DFT results

Hf2N2S (space group P63/mmc, hexagonal) was studied in r2SCAN meta-GGA, where its mean on-site interatomic force constant (IFC) for Hf equals 311 N/m, its mean on-site interatomic force constant (IFC) for N equals 275 N/m and its mean on-site interatomic force constant (IFC) for S equals 133 N/m.